When Tm₂Cu(SO₄)₂(TeO₃)₂ (P1̄) is calculated with r²SCAN+U (remark: 4f levels left out), the theoretical band gap is 2.67 eV.
We ran DFT-HSE06 on CsUTaO₆ (Imma) and found that its theoretical band gap is 3.58 eV.